When a Si vacancy near the interface of SiO2 on Si0.75Ge0.25(001) strained to Si (5.0 Å into the Si0.75Ge0.25 from interface 1, at a site bonded to 1 Ge + 3 Si) is calculated with HSE06 (remark: one site in one model), the spin-only total magnetic moment of the supercell, charge state 0 is 0.00 μ_B and the minimum Si–Si distance across the vacancy (q = 0) is 2.55 angstrom. When an In vacancy in the interface region of Al$_{2}$O$_{3}$ on In-terminated InP(001) (1.2 Å into the InP from interface 1, the upper cation-terminated (001) face of InP against Al2O3, at a site bonded to 2 O + 2 P) is calculated with HSE06 (remark: one site in one model; the defect moves or rebonds away from this site; a charge may be bound only by the small cell), the spin-only total magnetic moment of the supercell, charge state +3 is 0.00 μ_B and the shortest O–P separation across the vacancy, charge state +3 is 1.57 angstrom. We ran HSE06 on an O vacancy with added N near the interface of amorphous La2O3 on amorphous SiO2 (1.8 Å into the amorphous La2O3 from interface 1) (remark: one site in one model; the passivant doesn't stay bonded at the defect) and found that its spin-only total magnetic moment of the supercell, charge state +3 is 2 μ_B, its d(N–O), shortest bond of the N atom, q = +3 is 1.237 angstrom, its Q(N) from IAO analysis, charge state +3 is -0.12 e and its peak single-atom spin from Hirshfeld population analysis, on N, in the +3 charge state is 1.10 μ_B. When N substituting for O, with F added, near the a-SiO$_{2}$/a-InGaZnO$_{4}$ interface (1.3 Å into the amorphous InGaZnO4 from interface 1) is calculated with HSE06 (remark: one site in one model; its depth differs with its charge), the spin-only total magnetic moment of the supercell, charge state +5 is 1 μ_B and the peak single-atom spin from Hirshfeld population analysis, on N, in the +5 charge state is 0.44 μ_B. When As_Ga near the HfO$_{2}$/GaAs(110) interface (1.1 Å into the GaAs from interface 2, the lower (110) face of GaAs against HfO2, at a site bonded to 3 As + 1 O) is calculated with HSE06 (remark: one site in one model; the defect moves or rebonds away from this site), the spin-only total magnetic moment of the supercell, charge state -4 is 0.00 μ_B, the shortest bond length of the As atom, to As, charge state -4 is 2.423 angstrom and the Q(As) from IAO analysis, charge state -4 is -0.17 e. We ran HSE06 on a Ga vacancy near the interface of pseudomorphic In0.5Ga0.5As on InP(001) (8.1 Å into the In0.5Ga0.5As from interface 1, at a site bonded to 4 As) (remark: one site in one model; the defect moves or rebonds away from this site) and found that its spin-only total magnetic moment of the supercell, charge state +3 is 0.00 μ_B and its minimum As–As distance across the vacancy (q = +3) is 2.47 angstrom. When an O vacancy with 2 N in place of 2 O beside it near the interface of amorphous SiO2 on β-Ga2O3(-201) (1.0 Å into the β-Ga2O3 from interface 1) is calculated with HSE06 (remark: one site in one model), the spin-only total magnetic moment of the supercell, charge state +1 is 1 μ_B and the peak single-atom spin from Hirshfeld population analysis, on N, in the +1 charge state is 0.77 μ_B. When a regular As-As bond with added NH near the interface of Al2O3 on As-terminated GaAs(001) (1.0 Å into the GaAs from interface 1, the upper As-terminated (001) face of GaAs against Al2O3) is calculated with HSE06 (remark: one site in one model; the passivant doesn't stay bonded at the defect; the defect moves or rebonds away from this site), the spin-only total magnetic moment of the supercell, charge state 0 is 0.00 μ_B.